Simulation summary

r²SCAN with HSE06 band edges gives Sc<sub>Zn</sub> in zinc monoxide (defect formation energy minimized over growth conditions) (remark: further charges may be stable) a formation energy with Fermi level in mid gap of -0.55 eV. HSE06 gives interstitial H in B-type Sc2O3 in C2/m a transition level above valence band (+1/-1) of 3.80 eV and a transition level below conduction band (+1/-1) of 1.42 eV. HSE06 predicts that Si<sub>Al</sub> in magnesium aluminium oxide in No. 63 has a transition level above valence band (+1/-1) of 5.99 eV and a transition level below conduction band (+1/-1) of 1.12 eV. r2SCAN predicts that the (10-12) surface of BiFeIrO6 in P-31c (ending in O over O, O and O) has an outer atoms move out from slab middle (O) of -0.01 Å.